First-principles data

- Zn2Cu6Mn (C2/m): r²SCAN elastic constant C46 -2.6 GPa
- RhSr2Si3 (Fmmm): r²SCAN elastic constant C44 31.2 GPa, elastic constant C55 44.1 GPa, elastic constant C66 31.8 GPa
- Ru5Mg3P4 (Pm): r²SCAN elastic constant C46 -19.1 GPa
- BiRh2Y2 (P4/mbm): r²SCAN elastic constant C11 144 GPa, elastic constant C12 89.4 GPa, elastic constant C13 82.6 GPa, elastic constant C33 134 GPa, elastic constant C44 41.0 GPa, elastic constant C66 29.5 GPa
- NiPt2Se6 (C2/m): r2SCAN+rVV10 elastic constant C11 29.3 GPa, elastic constant C12 15.6 GPa, elastic constant C13 18.6 GPa, elastic constant C22 140 GPa, elastic constant C23 49.1 GPa, elastic constant C33 141 GPa
- PtPd3Sc4 (R-3m): r²SCAN elastic constant C11 187 GPa, elastic constant C12 102 GPa, elastic constant C13 97.5 GPa, elastic constant C33 191 GPa, elastic constant C44 38.3 GPa, elastic constant C14 -5.7 GPa
- Sc6C2AsS3 (C2/m): r²SCAN elastic constant C44 99.7 GPa, elastic constant C55 81.3 GPa, elastic constant C66 77.9 GPa, elastic constant C15 4.6 GPa, elastic constant C25 -1.9 GPa, elastic constant C35 0.9 GPa
- Al3Cu2PdZrSc2 (Amm2): r²SCAN elastic constant C11 160 GPa, elastic constant C12 99.2 GPa, elastic constant C13 98.9 GPa, elastic constant C22 171 GPa, elastic constant C23 76.6 GPa, elastic constant C33 174 GPa